Calculated properties

Task: estimate the LDA result for Pt2AgGa2 (P-3m1).
Answer: near-Fermi-level density of states (DOS, window half-width ≈ 0.2 eV) 0.332 states/eV per atom

Q: What does PET-OMat-S+D3(BJ) (machine-learned potential) give for monoclinic ordered Sc0.25Al0.75N (#6) (+2% (100) biaxial strain)?
A: The total energy per atom referenced to zero strain is 8.470 meV atom⁻¹ and the average in-plane stress (tensile positive) is 5.802 GPa.

Q: What does LAK give for cubic Sc3GaO (#221) (using the Sc3AlO cell parameters)?
A: The calculated E_gap is 0.00 eV.

Task: estimate the HSE06 result for monoclinic TiW2CN2 (#8).
Answer: near-Fermi-level density of states (DOS, window half-width ≈ 0.2 eV) 0.046 states/eV per atom

Q: What does PET-OMAD-S+D3(BJ) (machine-learned potential) give for monoclinic MgCu2In2S5 (#8) (+1.5% (010) biaxial strain)?
A: The total energy per atom referenced to zero strain is 3.251 meV atom⁻¹ and the average in-plane stress (tensile positive) is 1.698 GPa.

As measured, CdS (F-43m) has a band gap of 2.4 eV (zincblende, 300 K, direct).
Task: estimate the HSE06 result for zinc-blende CdS (F-43m).
Answer: calculated E_gap 2.11 eV

Task: estimate the HSE06 result for monoclinic ordered In0.75Al0.25As0.25Sb0.75 (#6).
Answer: volume 31.8 Å3/atom

Task: estimate the HSE06 result for tetragonal FeMn4 (#87) (at 8 gigapascals).
Answer: magnetic moment per atom 0.00 μ_B/atom

Q: What does PBEsol give for hexagonal IrCu3 (#187)?
A: The basal-plane resistivity scaling figure of merit (ρ0λ) is 5.929 10⁻¹⁶ Ω m², the c-axis resistivity–mean free path product is 10.68 10⁻¹⁶ Ω m², the Poisson's ratio (Hill) is 0.336, the polycrystalline longitudinal sound velocity is 4.962 km s⁻¹, the aggregate shear-wave velocity VS is 2.465 km s⁻¹ and the ΘD (elastic) is 356.6 K.

Task: estimate the BEEF-vdW result for monoclinic K2SrNi2S4 (#12).
Answer: near-Fermi-level density of states (DOS, window half-width ≈ 0.4 eV) 0.654 states/eV per atom, DOS spin polarization near EF -21.38 % and maximum local spin moment 0.824 μB

Task: estimate the PET-OMAD-S (machine-learned potential) result for cubic platinum diselenide (#227).
Answer: polycrystalline longitudinal sound velocity 2.666 km s⁻¹, aggregate shear-wave velocity VS 1.498 km s⁻¹ and ΘD (elastic) 174.1 K

Task: estimate the r²SCAN+SOC result for trigonal Cr2SiMoC4 (#156).
Answer: magnetic moment per atom 0.54 μ_B/atom

Q: What does SevenNet-0 (machine-learned potential) give for monoclinic Ag3AlIn2Te6 (#5) (remark: without LO-TO splitting)?
A: The ω_max(Γ) is 283 cm⁻¹.

Q: What does HSE06 give for MnCo2Sn (Fm-3m) (+3.38% shear strain between [110] and [001]) (remark: doubtful)?
A: The total energy per atom referenced to zero strain is 4.868 meV atom⁻¹ and the shearing stress (τ) is 3.115 GPa.

Q: What does r2SCAN give for orthorhombic GeSi5C6 (#25)?
A: The volume is 10.6 Å3/atom.

Q: What does r2SCAN give for tetragonal Rb2SeCl4IBr (#107)?
A: The formation energy per atom is -1.22 eV per atom.